{"compound": "monoclinic Ga2O3", "system": "B_i defect, lowest-energy state along the hop path", "method": "PBEsol", "remark": "a rival form or path lies close; not checked against measurements", "algebraically smallest eigenvalue of P_ij, the elastic dipole tensor, in the +3 charge state with E_F at the valence-band edge (positive if the crystal expands) [eV]": 3.2, "elastic dipole P_mid (intermediate eigenvalue, positive for outward expansion of the crystal), charge +3, E_F = VBM [eV]": 11.5, "largest principal elastic dipole component, q = +3, Fermi level referenced to and set at the VBM (positive sign for lattice dilation) [eV]": 13.4}
{"compound": "wz-CoO(0001) with 5.7 bridging OH nm⁻², as a model of the native oxide on cobalt", "system": "reaction C5H7O2* + H2 → Hacac + H* at a full inhibitor layer of acetylacetone (enol) (bound by Hacac + OH* → C5H7O2* + H2O; 2.8 per nm²), cell footprint 1.40 nm², gas pressure set to 10 Pa", "method": "transition-state theory on rev-vdW-DF2//r2SCAN+rVV10", "remark": "r2SCAN+rVV10 missed its lab check on layers' densities and losses; a higher saddle may lie on the way; this method nearly closes the oxide's gap", "log10 of the site-normalised net rate (s⁻¹) at 150 °C, parallel reactions not considered": -10.0, "log10 of the site-normalised net rate (s⁻¹) at 250 °C, parallel reactions not considered": -7.4, "log10 of the site-normalised net rate (s⁻¹) at 350 °C, parallel reactions not considered": -5.7, "log10 of the site-normalised net rate (s⁻¹) at 450 °C, parallel reactions not considered": -4.5}
{"compound": "clean Cu(111)", "system": "reaction C4H10O3P* → C4H9* + HO3P* at a full inhibitor layer of butylphosphonic acid (bound by BuPO3H2 → PC4H10O3* + ½ H2; 5.4 per nm²), slab cell with a surface area of 1.48 nm²", "method": "RPBE//r2SCAN+rVV10", "remark": "r2SCAN+rVV10 missed its lab check on layers' densities and losses; other bonds change too; the products may lie far above their lowest places", "reaction energy with products adsorbed [eV]": 2.57}
{"compound": "the gas-phase dissociation HfBr4 → HfBr3 + Br", "method": "r2SCAN-D4//ωB97X-D3(BJ)", "remark": "not checked against measurements", "D_0 [eV]": 4.57}
{"compound": "gas-phase reaction SbBr3 → SbBr2 + Br", "method": "a collision-limit estimate on ωB97M(2)//PBE0-D3(BJ)", "remark": "not checked against measurements", "log10 of an upper bound on the high-pressure rate constant in s⁻¹ at 200 °C": -12.6, "log10 of an upper bound on the high-pressure rate constant in s⁻¹ at 300 °C": -7.4, "log10 of an upper bound on the high-pressure rate constant in s⁻¹ at 400 °C": -3.8}
{"compound": "gaseous ZnMe(OtBu)", "system": "name: (tert-butoxo)(methyl)zinc", "method": "binary-encounter-Bethe (BEB) theory on Hartree-Fock orbitals with an ωB97M-V threshold", "remark": "not checked against measurements", "10 eV total electron ionisation (EI) cross-section [Å²]": 0.119, "12 eV total electron ionisation (EI) cross-section [Å²]": 0.525, "15 eV total electron ionisation (EI) cross-section [Å²]": 1.81, "20 eV total electron ionisation (EI) cross-section [Å²]": 5.53, "30 eV total electron ionisation (EI) cross-section [Å²]": 11.2, "50 eV total electron ionisation (EI) cross-section [Å²]": 16.2}
{"compound": "La1 Si2", "space_group": "I41/amd", "system": "Cl_i defect", "method": "RPBE + defect scattering theory", "remark": "not checked against measurements", "direction-averaged residual resistivity per atomic percent in the dilute limit [μΩ cm per at.%]": 22.5}
{"compound": "SiH4 adsorbed on Ni/Si-terminated NiSi(111) precovered with 0.6 iPr-dad per nm²", "system": "1.54 nm² cell, iPr-dad: 1,4-diisopropyl-1,4-diazabutadiene", "method": "optB88-vdW//rev-vdW-DF2", "remark": "the same calculation in rev-vdW-DF2 missed its lab check on clean surfaces", "adsorption energy ΔE_ads (exothermic negative) [eV]": -0.34}
{"compound": "clean (001)-oriented C54 TiSi2 surface", "system": "C atom (bonded to H and 2 C, and to Ti of the surface) of intact adsorbed MgCp2, adsorbate coverage of 0.64 per nm²", "method": "r2SCAN ΔSCF on r2SCAN+rVV10 geometries", "remark": "its lab check passed, but had no case like this; the thin slab distorts; the surface is metastable, as it has a lower form; partly dissociated, with a bond stretched by over 18%", "C 1s core-level binding energy relative to E_F (calibrated against one experimental peak) [eV]": 284.13}
{"compound": "Rh cluster of 4 atoms on β-Si3N4(10-10) carrying 4.5 NH2/nm² and 4.5 NH/nm²", "system": "most stable configuration found, no reaction with the surface", "method": "r2SCAN+rVV10", "remark": "this method missed its lab check; an atom lies within the surface; may include a change of the surface itself", "energy per atom to break the cluster up completely into isolated adatoms on the surface [eV]": 1.27}
{"compound": "amorphous InGaZnO4 of low density (5.24 g/cm³)", "system": "Zn atom (bonded to 5 O; to 4 O without the defect; 2.49 Å from the defect) at interstitial H (charge -1; as a hydroxyl; nearest metals Ga at 2.4 Å, Zn at 2.5 Å, Ga at 2.6 Å, Zn at 2.6 Å and Zn at 3.0 Å)", "method": "LAK on r2SCAN geometries", "remark": "such values missed their lab check; a learned potential made the glass; metals trap two of the electrons, and in HSE06 such forms are almost never as stable as charge +1; includes a lasting rearrangement of the glass", "zinc-67 quadrupolar coupling C_Q [MHz]": 23.7}
{"compound": "Si2 V1", "space_group": "P6222", "system": "F_i defect", "method": "r2SCAN + defect scattering theory", "remark": "not checked against measurements; only the initial slope, as a whole at.% may add far less", "direction-averaged residual resistivity per atomic percent in the dilute limit [μΩ cm per at.%]": 50.6, "Δρ_0,a/c in the dilute limit [μΩ cm per at.%]": 60.3, "c-axis residual resistivity per atomic percent in the dilute limit [μΩ cm per at.%]": 31.2}
{"compound": "gaseous Cu(CO)2", "system": "name: dicarbonylcopper", "method": "binary-encounter-Bethe (BEB) theory on Hartree-Fock orbitals with an ωB97M-V threshold", "remark": "not checked against measurements; Hartree-Fock's electronic state may differ from DFT's", "peak value of the total electron ionisation cross-section Q_ion [Å²]": 8.20, "electron energy at the peak of the ionisation cross section [eV]": 100}
{"compound": "ZB AlN containing 16.7% boron and 16.7% yttrium (cation basis)", "system": "cell and ions relaxed to zero stress, single Al32B8Y8N48 SQS cell", "method": "r2SCAN+rVV10", "remark": "not checked against measurements", "ΔE relative to wurtzite [meV per formula unit]": 62.2}
{"compound": "In0.5Al0.5As coherently grown on (001)-oriented In0.5Ga0.5As", "system": "Al atom (bonded to 4 As at 2.48 Å; 0.7 Å into the In0.5Al0.5As from the interface) in a stack", "method": "PBEsol ΔSCF on HSE06 geometries", "remark": "atoms' shifts narrowly missed their lab check; one small model of the interface; the alloy is an ordered stand-in; the frozen core made Al's shifts 12% off in test molecules", "ΔBE(Al 2p) vs. the In0.5Al0.5As interior mean [eV]": -0.04, "initial-state Al 2p binding-energy shift with respect to the average line position in the In0.5Al0.5As interior [eV]": -0.02, "total minus initial-state Al 2p core-level shift (both relative to the mean line inside the In0.5Al0.5As) [eV]": -0.02}
{"compound": "N1 Zr1", "space_group": "Fm-3m", "system": "freestanding 1.15-nm-thick (100)-oriented thin film, d = 5 ML, current parallel to [001], T = 300 K", "method": "PBEsol + non-self-consistent spin-orbit coupling on rescaled r2SCAN geometries", "remark": "not checked against measurements", "ballistic conductance per unit width for a Fermi level shift of -0.2 eV [G₀/nm]": 13.7, "ballistic conductance per unit width for a Fermi level shift of -0.1 eV [G₀/nm]": 14.1, "ballistic conductance per unit width for a Fermi level shift of +0.1 eV [G₀/nm]": 14.3, "ballistic conductance per unit width for a Fermi level shift of +0.2 eV [G₀/nm]": 14.3}
{"compound": "short-circuited Ru(0001)/Hf0.5Zr0.5O2(111)/Ru(0001) capacitor with a polar Pca2_1 film", "system": "6 cation monolayers, chemically ordered, hcp Ru epitaxially strained to the film, sharp interfaces, monodomain, P referenced to Fm-3m fluorite, 1/2 ML O added at the top interface (1 ML = one per outermost cation), P pointing down", "method": "RPBE on r2SCAN+rVV10 geometries", "remark": "not checked against measurements", "out-of-plane internal field E_int in the film (positive if parallel to the polarization) [MV/cm]": -1.6}
{"compound": "gaseous GeBr", "system": "name: bromogermylidyne radical", "method": "ωB97M-V without VV10//ωB97X-D3(BJ)", "dipole moment [D]": 1.74}
{"compound": "interstitial H near the interface of amorphous Al2O3 on amorphous In3GaZn2O8", "system": "0.5 Å into the amorphous Al2O3 from interface 2, bonded to 1 O at charge +1, bonded to 1 In + 1 Zn at charge -1", "method": "HSE06", "remark": "one site in one model; one charge is only metastable; its depth differs with its charge; this method missed its lab check", "+1/-1 trap level above the valence band edge of amorphous Al2O3 [eV]": 4.00, "depth of the (+1/-1) defect level below the conduction band edge of amorphous Al2O3 [eV]": 1.44}
{"compound": "La-Ta co-doped Pbcn HfO2 (3.12 cat.% La, 3.12 cat.% Ta)", "system": "cell and ions relaxed to zero stress, single Hf30LaTaO64 SQS cell", "method": "HSE06 on r2SCAN+rVV10 geometries", "remark": "not checked against measurements", "theoretical electronic band gap (counting any defect levels) [eV]": 5.87}
{"compound": "one Rh atom on suspended graphene with a V2 defect whose 4 dangling-bond atoms are exchanged alternately for N and O", "system": "at the highest point of the minimum-energy path through the sheet", "method": "r2SCAN+rVV10", "remark": "the spin state depends on the k-mesh", "Hirshfeld spin population of Rh, N↑ − N↓ [μ_B]": 1.41, "net spin moment [μ_B]": 1.86}
{"compound": "gas-phase dissociative ionization e⁻ + Ir(acac)(C2H4) → Ir(acac) + C2H4⁺ + 2 e⁻", "system": "acac: acetylacetonato", "method": "r2SCAN-D4//ωB97X-D3(BJ)", "remark": "not checked against measurements", "thermodynamic threshold (T = 0 K) [eV]": 12.77}
{"compound": "non-crystalline SiO2 with 4.1 surface OH groups per square nanometer", "system": "reaction O-H* + Hf(NMe2)4 → O-Hf(NMe2)3* + HNMe2 (Hf(NMe2)4 = tetrakis(dimethylamido)hafnium) at a full inhibitor layer of acetic acid (bound by AcOH + OH* → C2H3O2* + H2O; 3.4 per nm²), slab cell with a surface area of 1.45 nm²", "method": "r2SCAN+rVV10", "remark": "not checked against measurements; one patch of a glass that a learned potential made; the slab has a lower form", "final-state energy with products adsorbed, relative to reactants at infinite separation [eV]": -1.34, "energy of the separated products relative to the separated reactants [eV]": -1.09}
{"compound": "F-adsorbed Mo(110) (θ = 1.2 F/nm², initially adsorbate-free surface)", "system": "A = 0.84 nm² per surface cell", "method": "r2SCAN+rVV10", "back-bond scission count per cell": 0.0}